We ran r2SCAN+rVV10+SOC on the Ga_Sn defect in RhSn2 [I4/mcm, No. 140] (1 in 16) (remark: doubtful: it includes the strain energy of another functional's geometry) and found that its substitution energy is 0.04 eV. When the Cl_i[0] defect in RbLi2YCl6 [R-3, No. 148] (40-atom cell, from the pure elements) is calculated with PBEsol, the defect formation enthalpy ΔH_f is 0.74 eV. When the Cd_Ca defect in Ca2Ga2O5 [Ima2, No. 46] (1 in 8) is calculated with vdW-DF2 (remark: doubtful: it includes the strain energy of another functional's geometry), the substitution energy is 4.80 eV. We ran PBEsol on the Ga_In defect in ScNi9In2 [C2/m, No. 12] (1 in 6) and found that its density of states within about 0.4 eV of the Fermi energy is 1.143 states/eV per atom, its electron spin polarization in an energy window around E_F is -17.00 %, its total spin moment per cell is 5.667 μ_B and its maximum site-projected spin moment is 0.266 μ_B. We ran optPBE-vdW on the Al_Mg defect in MgCu2O3 [Pmmn, No. 59] (1 in 8) and found that its density of states within about 0.4 eV of the Fermi energy is 0.410 states/eV per atom. When a (0001) thin film of Ir2In3 (about 11 Å thick, with Zn for the outermost In) is calculated with r2SCAN, the theoretical energy band gap is 0.00 eV. We ran HSE06@PBE on a sheet of WMo2Se6 [Cm] (1 layer) and found that its ionisation energy is 5.36 eV. When a (010) thin film of Y2ScRh3 (about 14 Å thick ({110} on the underlying cubic axes)) is calculated with optB88-vdW (remark: doubtful), the density of states within about 0.2 eV of the Fermi energy is 0.605 states/eV per atom.